[ωB97M-V/SMD//B3LYP-D4] first intermediate in the aqueous cleavage of the Si-N bond of Si(OSiH3)2(NH2)-NHSiH3 (a cluster model of silicon oxynitride) by water (helped by H3PO4), 3 further explicit waters, etchant at 1 mol/L, associative path; at this point: adduct: Si-N Wiberg bond order (bond to the leaving group) = 0.80, intrinsic atomic orbital charge on the central Si = 1.80 e, intrinsic atomic orbital charge on the leaving N = -1.17 e